DFT results

r²SCAN+rVV10 predicts that Sr-doped m-ZrO2 (P21/c), 9.38 cat% Sr, with 4.69% compensating O vacancies (no applied stress, one SQS realization with cell contents Zr29Sr3O61) has an effective coordination of Sr atoms of 6.4, a mean bond length of strontium atoms of 2.430 Å, an effective coordination of Zr atoms of 6.4, a mean bond length of zirconium atoms of 2.133 Å, an effective coordination of O atoms of 3.3 and a mean bond length of oxygen atoms of 2.142 Å.
r²SCAN on r²SCAN+rVV10 geometries gives an N atom (in C2H6N; bonded to 2 C, and to 2 Mo of the surface; one of 2 alike) of reacted Sn(NMe2)4 (split into C4H12N2Sn (on Mo) and 2 × C2H6N (on Mo)) on clean Mo(110) (surface concentration Γ = 0.89 nm⁻²) (remark: other products may be lower) a ground-state QTAIM charge of N of -1.23 e, a Bader charge on N in the core-hole state, including the charge of the hole of -1.20 e and an adsorbate's uptake of Bader electrons in response to core ionisation (overstates the charge transfer) of 0.65.
r²SCAN on r²SCAN+rVV10 geometries predicts that a surface Ir atom (bonded to H and 9 Ir; 0.1 Å above the adsorbate-free surface's top heavy atom) beside the adsorbed product of the step Pt(MeCp)Me3 → C9H15Pt* + H* (Pt(MeCp)Me3 dissociates at a C-H bond of the ring's methyl) on clean Ir(111) (surface concentration Γ = 0.98 nm⁻²) (remark: the product may have lower forms) has a ground-state QTAIM charge of Ir of -0.03 e and a Bader charge on Ir in the core-hole state, including the charge of the hole of -0.21 e.
RPBE-D3//r²SCAN+rVV10 gives AsH3 on the unhydroxylated, clean rutile SnO2(110) slab (adsorbed as the whole molecule, 0.78 per square nanometre) (remark: not checked against measurements; depends on the slab's thickness; at best metastable, as a reacted form is lower in r2SCAN+rVV10) an electronic adsorption energy ΔE_ads, exothermic negative of -0.88 eV.
r²SCAN+rVV10 predicts that AlN (wurtzite), B content 4.17% and Lu content 4.17% of cation sites (no applied stress, one SQS realization with cell contents Al44B2Lu2N48) (remark: this method missed its lab check) has an εxx^∞ (x ⊥ c) of 4.36 and an optical dielectric constant along the c-axis of 4.52.
transition-state theory on HSE06-D3(BJ)//r²SCAN+rVV10 predicts that the reaction O-H* + HfCl4 → O-HfCl3* + HCl at a full inhibitor layer of butanethiol (bound by BuSH + OH* → C4H9S* + H2O; 3.1 per nm²) on a-Ta2O5 with a surface OH coverage of 4.7 per nm² (at a gas pressure of 10 Pa, in a 1.27 nm² simulation cell) (remark: not checked against measurements; an unconfirmed saddle; one patch of a glass that a learned potential made; the slab has a lower form; with estimated vibrations) has an activation energy for reaction out of the adsorbed state from the Arrhenius equation at 250 °C of 0.91 eV, a base-10 logarithm of the unimolecular rate constant from the adsorbed state in s⁻¹ at 250 °C of 4.4 and a log10 of the fraction of impinging molecules that react at 250 °C of 0.0.
r²SCAN+rVV10 predicts that oxygen-deficient tetragonal Hf0.5Zr0.5O2 (P42/nmc), 1.56% of O sites vacant with no charge compensation (Hf16Zr16O63 SQS supercell, one configuration, matched to the polar phase's (001) plane at -2% biaxial strain, own lowest-energy orientation) (remark: this method missed its lab check) has a total energy relative to the ferroelectric orthorhombic (Pca2_1) film of 42.6 meV per formula unit.
optB88-vdW//r²SCAN+rVV10 gives MoOCl4 adsorbed on a full inhibitor layer of acetic acid (bound by AcOH → C2H3O2* + ½ H2; 5.6 per nm²), less one molecule per cell, on TiN(100) (clean surface) (A = 1.78 nm² per cell) (remark: not checked against measurements) a non-dissociative adsorption energy (negative if bound) of -3.54 eV.
DFT-r2SCAN predicts that HfO2:Co (Pca2₁, 3.12% cation-site substitution, 1.56% of O sites vacant for charge balance) (no applied stress, one SQS realization with cell contents Hf31CoO63) (remark: not checked against measurements) has a BH of 212 GPa and a Hill shear modulus, GH of 110 GPa.
B2GP-PLYP-D3(BJ)//ωB97X-D3(BJ) predicts that the electron-induced cleavage of a free W(CO)3(N2) molecule into neutral W(CO)2(N2), the CO⁺ fragment ion and 2 outgoing electrons (remark: not checked against measurements) has a reaction threshold energy from thermochemistry at 0 K of 16.57 eV.
one-shot HSE06 on r²SCAN+rVV10 orbitals and geometries predicts that a free-standing (111) film of 5 cation layers cut from non-polar orthorhombic (Pbcn) ZrO2 (indexed on a 5.0 × 5.6 × 5.2 Å cell, in-plane lattice relaxed, with areas as cut, bare) (remark: not checked against measurements; the Pbcn crystal isn't quite a minimum; the film left that phase as it relaxed, and what it became depends on the search) has a slab energy in excess of the bulk crystal divided by the total area of both surfaces of 0.691 J m-2 and an E_rel (reference: bulk monoclinic P21/c) of 316.5 meV per cation.
PBE0-D3(BJ)//ωB97X-D3(BJ) predicts that the gas-phase dissociation CpH → C5H5 (SMILES [C]1=CCC=C1) + H (parent molecule: cyclopentadiene) (remark: not checked against measurements) has a bond cleavage energy at 0 K of 4.79 eV.